Computed values

| Compound | Symmetry | System | Functional | Calculated Eg [eV] | observed |
|---|---|---|---|---|---|
| Pt2HgI6 | P1 | - | HSE06 | 1.69 | - |
| vacancy-ordered double perovskite Cs2PdBr6 | Fm-3m | - | HSE06 | 1.44 | band gap = 1.6 eV (indirect) |
| AlPS4 | P-42c | start: r²SCAN | GW (G0W0 from r2SCAN) | 4.72 | - |
| V11Rb6O28 | Pm | - | r2SCAN+U | 0.92 | - |